amorphous SiO2 surface with an F coverage of 4.1 nm⁻², etch step (*O)2SiF2 + Cl(g) → (*O)SiClF2 + *O• (Cl• breaking the Si-O back bond, from the Si side; once the site has reacted with 1 HF), site with one Si atom initially bonded to two F (1.56, 1.57 Å) and two O (1.60, 1.60 Å), 1.45 nm² surface cell
functional: transition-state theory on rev-vdW-DF2//r2SCAN+rVV10
remark: r2SCAN+rVV10 missed its lab check on barriers; one patch of a glass that a learned potential made; one site of one small amorphous model; semilocal DFT tends to lower or remove radicals' barriers; the surface is metastable, as it has a lower form
log10 of the rate constant of crossing the barrier in s⁻¹ (from the adsorbed state, 25 °C): -8.3
log10 of the rate constant of crossing the barrier in s⁻¹ (from the adsorbed state, 250 °C): 0.3
log10 of the rate constant of crossing the barrier in s⁻¹ (from the adsorbed state, 600 °C): 4.9